Simulation summary

gallium aluminum antimonide Ga4AlSb5 [No. 82] by DFT-PBEsol → formation energy per atom -0.1 eV/atom
Mg2SSe [No. 8] by DFT-PBEsol → formation energy per atom -1.3 eV/atom